Simulation summary

crystal	symmetry	functional	remark	result
TaWS2Se2	P3m1	PBE+D3(BJ)	-	V/N 19.3 Å³/atom
K4AgAuP2	Cm	optB88-vdW	doubtful: it includes the strain energy of another functional's geometry	ΔE_f -0.52 eV per atom
CHfSiSn	Pmm2	PBE	-	V/N 18.5 Å³/atom
Ca2FeNbO6 (calcium iron niobium oxide)	P21/m	PBE+U	-	total magnetic moment per atom 0.00 μB per atom